PBEsol, quasi-harmonic to first order run on Bi3Ba (space group Pm-3m, No. 221) finished: direction-averaged linear CTE at 300 K from PBEsol = 30.6 ppm/K, thermodynamic Gruneisen parameter γ_th from PBEsol at T = 300 K = 3.20
PBEsol, quasi-harmonic to first order run on Tl4La3Ge (space group I4/mcm, No. 140) finished: direction-averaged linear CTE at 300 K from PBEsol = 15.4 ppm/K, DFT-PBEsol average linear TEC in the range 300–1000 K = 15.8 ppm/K, thermodynamic Gruneisen parameter γ_th from PBEsol at T = 300 K = 1.81, thermal pressure coefficient αK_T at 300 K (PBEsol) = 2.67 MPa/K
PBEsol, quasi-harmonic to first order run on HgNi3N (space group Pm-3m, No. 221) finished: direction-averaged linear CTE at 300 K from PBEsol = 10.9 ppm/K, DFT-PBEsol average linear TEC in the range 300–1000 K = 12.2 ppm/K, thermodynamic Gruneisen parameter γ_th from PBEsol at T = 300 K = 2.08
PBEsol, quasi-harmonic to first order run on NbTaBaO6 (space group P-6, No. 174) finished: direction-averaged linear CTE at 300 K from PBEsol = 4.7 ppm/K, DFT-PBEsol average linear TEC in the range 300–1000 K = 5.6 ppm/K, thermodynamic Gruneisen parameter γ_th from PBEsol at T = 300 K = 0.54, thermal pressure coefficient αK_T at 300 K (PBEsol) = 1.12 MPa/K
PBEsol, quasi-harmonic to first order run on SnSc3B (space group Pm-3m, No. 221) finished: direction-averaged linear CTE at 300 K from PBEsol = 9.1 ppm/K, DFT-PBEsol average linear TEC in the range 300–1000 K = 9.9 ppm/K, thermodynamic Gruneisen parameter γ_th from PBEsol at T = 300 K = 1.28, thermal pressure coefficient αK_T at 300 K (PBEsol) = 2.37 MPa/K
PBEsol, quasi-harmonic to first order run on Rh5Mg3 (space group Im-3m, No. 229) finished: direction-averaged linear CTE at 300 K from PBEsol = 11.8 ppm/K, DFT-PBEsol average linear TEC in the range 300–1000 K = 12.6 ppm/K, thermodynamic Gruneisen parameter γ_th from PBEsol at T = 300 K = 2.04, thermal pressure coefficient αK_T at 300 K (PBEsol) = 5.60 MPa/K
PBEsol, quasi-harmonic to first order run on lithium monosilicide (space group I4_1/a, No. 88) finished: direction-averaged linear CTE at 300 K from PBEsol = 16.1 ppm/K, DFT-PBEsol average linear TEC in the range 300–1000 K = 18.1 ppm/K, thermodynamic Gruneisen parameter γ_th from PBEsol at T = 300 K = 1.10, thermal pressure coefficient αK_T at 300 K (PBEsol) = 2.51 MPa/K
PBEsol, quasi-harmonic to first order run on HfMoSb4 (space group Cm) finished: direction-averaged linear CTE at 300 K from PBEsol = 8.8 ppm/K, DFT-PBEsol average linear TEC in the range 300–1000 K = 9.1 ppm/K, thermodynamic Gruneisen parameter γ_th from PBEsol at T = 300 K = 1.46